At the HSE level, the (001) surface of MgWO4 (P2/c) (ending in O over O and MgW, from the bulk band edges) shows an electron affinity of 4.26 eV.

According to HSE, the (010) surface plane of ZnSnSbP (Cc) (outermost layer SnSb, subsurface P, from the bulk band edges) has an electron affinity of 4.02 eV.

At the r²SCAN level, the (11-20) surface of Ba3CaRuO6 (R-3c) (ending in 2 Ba over 2 O, from the bulk band edges) (remark: The ionisation energy lies outside the usual range, so it may be wrong) shows an electron affinity of 1.22 eV.

At the HSE level, the (011) surface plane of wolframite-type FeNbO₄ (outermost layer O, subsurface Fe, from the bulk band edges) shows an electron affinity of 3.91 eV.

According to r²SCAN, the (101) surface plane of Ba₂SrWO₆ (I4/m) (outermost layer half a layer of Sr, subsurface O, from the bulk band edges) has an electron affinity of -0.13 eV.

According to r²SCAN, the (100) surface of witherite (BaCO3) (Pnma) (ending in CO3 over 2 Ba, from the bulk band edges) has an electron affinity of 0.93 eV.

At the r²SCAN level, the (010) surface of In3AlN4 (Cm) (ending in In3AlN4 over In3AlN4, from the bulk band edges) shows an electron affinity of 4.66 eV.

According to HSE, the (11-20) surface of Ba3Cr2WO9 (P63/mmc) (ending in 2 O over O, from the bulk band edges) has an electron affinity of 2.89 eV.

According to r²SCAN, the (02-21) surface of Sr4HfO6 (R-3c) (ending in O over Sr2O (out of Sr2O2) and O, from the bulk band edges) has an electron affinity of 0.30 eV.

According to r²SCAN, the (100) surface plane of Ba₂MgSeO₆ (Fm-3m) (outermost layer MgSeO₄, subsurface O, from the bulk band edges) has an electron affinity of 5.14 eV.

At the r2SCAN+U level, the (100) surface plane of Co₂(OH)₃Cl (C2/m) (outermost layer O₂H₂, subsurface 2 Co, from the bulk band edges) shows an electron affinity of 2.58 eV.

According to HSE, the (110) surface plane of CsSH (I4/m) (outermost layer half a layer of Cs₂S₂, subsurface H, from the bulk band edges) has an electron affinity of 0.62 eV.

According to HSE, the (0001) surface plane of CaNi(CO₃)₂ (R-3) (outermost layer half a layer of Ni, subsurface CO₃, from the bulk band edges) has an electron affinity of 2.30 eV.

According to r²SCAN, the (20-1) surface plane of BaCF (C2/m) (outermost layer F, subsurface C, from the bulk band edges) has an electron affinity of 1.69 eV.

According to r²SCAN, the (10-2) surface plane of Na₂Si₂O₅ (P2₁/c) (outermost layer O, subsurface O and Si, from the bulk band edges) has an electron affinity of 2.32 eV.

According to HSE, the (101) surface plane of trirutile MgTa₂O₆ (outermost layer O, subsurface half a layer of Mg and O, from the bulk band edges) has an electron affinity of 3.19 eV.

According to r²SCAN, the (001) surface of Na2CrO4·4H2O (P21/c) (ending in H over half a plane of Na and O, from the bulk band edges) has an electron affinity of 3.56 eV.

At the r2SCAN+rVV10 level, the (001) surface plane of C₁₀H₈CoN₂S₂ (C2/c) (outermost layer H (out of CHS), subsurface H, C, CS (out of CHS) and C, from the bulk band edges) shows an electron affinity of 3.35 eV.

According to HSE, the (0001) surface plane of Sn₂O₃ (R-3) (outermost layer Sn, subsurface 3 O, from the bulk band edges) has an electron affinity of 2.27 eV.

At the r²SCAN level, the (100) surface plane of danburite (CaSi₂B₂O₈) (outermost layer O, subsurface 2 B, 2 O and 2 O, from the bulk band edges) shows an electron affinity of 0.80 eV.

According to HSE, the (10-10) surface of Zn2Ni3O8 (P63mc) (ending in half a plane of O over O, from the bulk band edges) has an electron affinity of 6.09 eV.

At the r2SCAN+U level, the (010) surface plane of Li₂FeBr₄ (Cmmm) (outermost layer half a layer of FeBr₂, subsurface Br, from the bulk band edges) shows an electron affinity of 3.33 eV.

At the HSE level, the (110) surface of CuSO4 (Pnma) (ending in O over 2 O, from the bulk band edges) shows an electron affinity of 5.54 eV.

At the r2SCAN+rVV10 level, the (001) surface of Ga2SnTe (I-42d) (ending in half a plane of Ga over SnTe, from the bulk band edges) shows an electron affinity of 4.05 eV.

According to HSE, the (01-12) surface plane of 15R-ZnS (R3m) (outermost layer half a layer of Zn, subsurface S, Zn and S, from the bulk band edges) has an electron affinity of 3.39 eV. In the lab, ZnS (phase not stated) shows an electron affinity of 3.9 eV (300 K).

According to HSE, the (101) surface plane of AgGaTeS (I2₁2₁2₁) (outermost layer Te, subsurface Ga, from the bulk band edges) has an electron affinity of 4.24 eV.

At the HSE level, the (100) surface plane of C₄H₄BrCsN₂O₃ (P2₁/c) (outermost layer H, subsurface H and O, from the bulk band edges) shows an electron affinity of 1.91 eV.

At the HSE level, the (210) surface plane of NaCl-type SrS (outermost layer SrS, subsurface SrS, from the bulk band edges) shows an electron affinity of 1.78 eV.

At the r²SCAN level, the (121) surface plane of YScS₃ (Pnma) (outermost layer S, subsurface 2 S, S and S, from the bulk band edges) shows an electron affinity of 4.19 eV.

At the HSE level, the (100) surface of MnOF2 (P21/c) (ending in F over Mn, from the bulk band edges) shows an electron affinity of 5.09 eV.

At the HSE level, the (10-1) surface of Sr2VO(PO4)2 (Cc) (ending in 2 O over O, from the bulk band edges) shows an electron affinity of 4.07 eV.

According to HSE, the (01-12) surface plane of mikasaite (Fe₂(SO₄)₃) (outermost layer half a layer of O, subsurface O, from the bulk band edges) has an electron affinity of 6.31 eV.